With detailed balance with unit sticking on r2SCAN+rVV10//rev-vdW-DF2, we obtain for SiHBr3 adsorbed on Si-terminated tetragonal WSi2(112) (remark: the same calculation in rev-vdW-DF2 missed its lab check on binding energies) a common logarithm of the desorption rate coefficient k_des in s⁻¹ at 200 °C of 11.8, a common logarithm of the desorption rate coefficient k_des in s⁻¹ at 300 °C of 12.6 and a common logarithm of the desorption rate coefficient k_des in s⁻¹ at 400 °C of 13.1.
With scalar-relativistic r2SCAN, we obtain for a pair of neutral B and In atoms in vacuum (classical trajectories on the repulsive branch of the lowest potential curve found, at the stated c.m. energy) (remark: not checked against measurements) a momentum transfer cross-section σmt at a collision energy of 100 eV of 2.56 Å², a momentum transfer cross-section σmt at a collision energy of 300 eV of 1.44 Å², a momentum transfer cross-section σmt at a collision energy of 1000 eV of 0.672 Å² and a momentum transfer cross-section σmt at a collision energy of 3000 eV of 0.285 Å².
With DFT (r2SCAN), we obtain for a Ga atom (bonded to 5 O; 2.39 Å from the defect) at interstitial H (charge +1; as a hydroxyl; nearest metals Ga at 2.4 Å, In at 2.5 Å, Ga at 2.5 Å, In at 2.6 Å and In at 3.3 Å) in a-InGaO (In:Ga = 3:1) (remark: such values missed their lab check; a learned potential made the glass) a nuclear quadrupole coupling constant C_Q of ⁷¹Ga of 15.4 MHz and a quadrupolar asymmetry of 0.69.
Calculations on cleavage through a sheet of Si on Cu sites in the (111) plane of Cu [Fm-3m] (4.52 Si per nm² or 1 per 4 primitive cells of the plane, neutral cell, cut between atomic planes 2.06 Å apart) with DFT (r2SCAN) yield a decohesion energy without relaxation at a separation of 0.25 Å beyond the equilibrium interplanar spacing of 0.281 J/m2, a decohesion energy without relaxation at a separation of 0.45 Å beyond the equilibrium interplanar spacing of 0.680 J/m2, a decohesion energy without relaxation at a separation of 0.65 Å beyond the equilibrium interplanar spacing of 1.087 J/m2, a decohesion energy without relaxation at a separation of 0.9 Å beyond the equilibrium interplanar spacing of 1.530 J/m2, a decohesion energy without relaxation at a separation of 1.4 Å beyond the equilibrium interplanar spacing of 2.146 J/m2 and a decohesion energy without relaxation at a separation of 2.2 Å beyond the equilibrium interplanar spacing of 2.590 J/m2.
Calculations on the reaction POBr₃(g) + e⁻ → POBr₂(g) + Br⁻(g) with r2SCAN-D4//ωB97X-D3(BJ) (remark: not checked against measurements) yield a thermodynamic threshold (T = 0 K) of -0.58 eV.
Calculations on the gas-phase dissociative electron attachment e⁻ + WO2(OH)(OtBu) → WO(OH)(OtBu)⁻ + O with ωB97M-V//ωB97X-D3(BJ) (remark: not checked against measurements) yield a thermodynamic threshold (T = 0 K) of 6.17 eV.
Calculations on an In atom (bonded to 6 O; 3.38 Å from the defect) at an O vacancy holding two H (charge 0; as two H on metals; the missing O was bonded to 1 In and 3 Zn; nearest metals Zn at 1.9 Å, Zn at 2.1 Å, In at 2.1 Å, Zn at 2.8 Å and Zn at 3.3 Å) in amorphous In-Ga-Zn oxide (In:Ga:Zn = 3:1:1) with DFT (r2SCAN) (remark: not checked against measurements; a learned potential made the glass; with the core hole its sign may differ) yield an In 1s BE shift (initial state only) vs. mean In BE of the defect-free film of 0.11 eV and an initial-state ΔBE(In 1s) vs. the same atom without the defect of -0.11 eV.
With r2SCAN with a full core hole, we obtain for an O atom (neighbours Ga at 1.91 Å (which has 3 O), Zn at 2.02 Å (4 O), Zn at 2.07 Å (4 O), Zn at 2.08 Å (4 O); 2.74 Å from the defect) at an O vacancy (charge 0; the missing O was bonded to 2 Ga and 1 Zn; nearest metals Ga at 1.4 Å, Ga at 1.5 Å, Zn at 2.8 Å, In at 2.9 Å and In at 3.4 Å) in amorphous InGaZnO4 (1 eV broadening, energy scale calibrated to ZnO's measured peak) (remark: not checked against measurements; a learned potential made the glass; includes a lasting rearrangement of the glass) an oxygen K-edge photoabsorption cross section at peak 1 of 3 of 1.01 Mb, an absolute height of the 2nd of 3 peaks in the oxygen K-edge absorption spectrum of 1.15 Mb and an absolute height of the 3rd of 3 oxygen K-edge absorption peaks of 0.39 Mb.
Calculations on an In atom (bonded to 5 O; to 4 O without the defect; 2.92 Å from the defect) at interstitial H (charge -1; as a hydroxyl; nearest metals Zn at 2.5 Å, Zn at 2.5 Å, In at 2.6 Å, In at 2.9 Å and In at 3.0 Å) in amorphous phase of In-Ga-Zn-O with 4:2:3 cation stoichiometry with HSE06 on r2SCAN geometries (remark: such values missed their lab check, which had only other elements; a learned potential made the glass; it may ionize in a larger cell; metals trap two of the electrons, and in HSE06 such forms are almost never as stable as charge +1) yield a C_Q (e²qQ/h) of ¹¹⁵In of 100 MHz.
Calculations on the aqueous cleavage of the Si-C bond of SiF3-CH2SiH3 (a cluster model of SiC or SiCO) by F⁻ (3 further explicit waters, etchant at 1 mol/L, an alternative to the lowest path found, associative path) with PBE0-D3(BJ)/SMD//B3LYP-D4 (remark: this method missed its lab check; rough, as a constrained structure stands in for a saddle) yield an overall free-energy barrier ΔG‡ (25 °C, largest climb from the reactants or any earlier minimum) of 121.0 kJ mol⁻¹.
With rev-vdW-DF2, we obtain for the reaction Ti(N(CH3)2)3(NH3)(Cp)* → Ti(N(CH3)2)3(Cp)* + NH3* on N/Ti-terminated TiN(100) (remark: this method missed its lab check; only an estimate, as no saddle converged) an ETS − EIS, with the adsorbed reactant as initial state of 0.31 eV.
Calculations on a freestanding HfO₂ membrane with (001) faces and 6 cation layers, derived from the monoclinic P21/c polymorph (H₂O coverage of 4 per 26 Å² on each side) with LDA on r2SCAN+rVV10 geometries (remark: the same calculation in r2SCAN+rVV10 missed its lab check) yield a specific surface energy (mean of both faces, relative to the crystal and free H2O at 0 K) of -1.77 J/m2 and a total-energy change on adsorption per H₂O added to the pristine slab (negative if stabilizing) of -1.545 eV.
With hybrid DFT (HSE06), we obtain for an O vacancy near the interface of monoclinic HfO2(001) on amorphous SiO2 (0.6 Å into the amorphous SiO2 from interface 1, at a site bonded to 1 Hf + 1 Si) (remark: one site in one model) a total spin moment in charge state -1 of 1 μB, a minimum Si-Hf distance across the vacancy (q = -1) of 2.69 angstrom and a peak single-atom spin from Hirshfeld population analysis, on Hf, in the -1 charge state of 0.66 μB.
With optB88-vdW//rev-vdW-DF2, we obtain for the reaction Ru(acac)2(CO)2* → Ru(acac)(CO)2* + acac* on Ru(0001) (acac: acetylacetonate) (remark: the same calculation in rev-vdW-DF2 missed its lab check; DFT didn't follow the whole path) an ETS − EIS, with the adsorbed reactant as initial state of 0.62 eV and a TS energy vs. gas-phase reactant of -2.14 eV.
Calculations on O on N's site next to Sn on Ga's site in wurtzite GaN [P63mc] (charge 0, atom: Sn with 3 N at 2.14 Å and 1 O at 2.70 Å, part of the defect) with r2SCAN ΔSCF (remark: such values missed their lab check, which had only other elements) yield a Sn 3d core-level binding energy shift relative to substitutional Sn on the Ga site in charge state +1 of -1.72 eV, an initial-state contribution to the Sn 3d core-level shift relative to substitutional Sn on the Ga site in charge state +1 of -1.46 eV and a core-hole screening contribution to the Sn 3d binding-energy shift with respect to substitutional Sn_Ga with charge +1 of -0.26 eV.
With r2SCAN+rVV10, we obtain for the reaction Hf(NEtMe)4 → C12H31HfN4* + H* (by C-H scission; Hf(NEtMe)4 = tetrakis(ethylmethylamido)hafnium) at a full inhibitor layer of trimethoxy(propyl)silane (bound by Si(nPr)(OMe)3 → SiC5H13O2* + CH2O* + ½ H2; 2.0 per nm²) on bare W(110) (1.48 nm² cell) (remark: an unconfirmed saddle; the inhibitors move aside, over an unknown barrier) a d(C–H) of the reacting pair at the TS of 1.74 angstrom, a d(H–W) of the reacting pair at the TS of 2.05 angstrom and a d(C–W) of the reacting pair at the TS of 3.31 angstrom.
Calculations on a 6-atom Sb cluster on monolayer WSe2 (unreacted with the surface) with r2SCAN+rVV10 (remark: this method missed its lab check; the flat form isn't level) yield an energy of the heaped or upright form less the flat-lying form of -1.90 eV.
Calculations on a substitutional copper impurity at the gallium site in β-Ga₂O₃ (Ga_oct site, q = 0, total spin moment 2 μB per defect) with DFT (r2SCAN) yield an off-centre shift of copper relative to the lattice site of 0.05 angstrom.
With r2SCAN+rVV10, we obtain for the etch step (*O)SiF3 + HF(g) + HF(g) → *OH + HF(g) + SiF4(g) (HF breaking the last Si-O back bond, with a second HF as the proton's relay; once the site has reacted with 1 HF) on α-quartz SiO2(0001) with 9.7 F per nm² (1.44 nm² cell) (remark: this method missed its lab check on barriers; a higher saddle may lie on the way; the saddle covers only a later part of the step; the saddle covers only part of the step) an energy barrier for the back reaction from the adsorbed product complex of 1.67 eV.
With detailed balance with unit sticking on rev-vdW-DF2, we obtain for NHNH adsorbed on Mo(111) (remark: this method missed its lab check on binding energies) a common logarithm of the desorption rate coefficient k_des in s⁻¹ at 200 °C of -14.5, a common logarithm of the desorption rate coefficient k_des in s⁻¹ at 300 °C of -9.0 and a common logarithm of the desorption rate coefficient k_des in s⁻¹ at 400 °C of -5.2.
With LAK on r2SCAN geometries, we obtain for an O atom (bonded to 1 In and 2 Ga at 1.84 to 2.13 Å) in a-InGaO (In:Ga = 1:5) (no defects, quench #2) (remark: such values missed their lab check; a learned potential made the glass) a nuclear quadrupole coupling constant C_Q of ¹⁷O of 5.03 MHz.
With DLPNO-CCSD(T)/CBS//B3LYP-D4 plus ωB97M-V/SMD solvation, we obtain for the aqueous cleavage of the B-N bond of B(OH)2-NHBH2 (a cluster model of boron nitride) by F⁻ (microsolvated by 3 extra waters, 1 mol/L etchant, associative route) (remark: this method missed its lab check) a Gibbs free energy of the reactant complex relative to the separated reactants at 25 °C of 26.6 kJ mol⁻¹, a ΔG_TS1 relative to the sum of the isolated reactants (B–F bond making, T = 25 °C) of 55.7 kJ mol⁻¹, a G(adduct intermediate) − G(separated reactants) at 25 °C of 26.4 kJ mol⁻¹, a ΔG_TS2 (B-N breaking + H transfer, T = 25 °C, relative to the free reactants) of 119.1 kJ mol⁻¹ and a relative Gibbs energy of the post-reaction complex (25 °C, separated reactants as zero) of -8.0 kJ mol⁻¹.
With DFT (r2SCAN), we obtain for a tungsten interstitial in B-Ta₂O₅ (remark: this charge state isn't settled) a nearest-neighbor W-O distance (charge state +4) of 1.84 angstrom.
Calculations on Pb on Si's site at the I3 (T2) stacking fault on (0001) in Si [P63/mmc] (charge 0, relative to its site in the bulk) with PBEsol on rescaled r2SCAN geometries (VASP) (remark: not checked against measurements) yield an E_seg (hexagonal stacking, 1.2 Å from the fault midplane) of 0.003 eV and an E_seg (cubic stacking, 2.0 Å from the fault midplane) of 0.061 eV.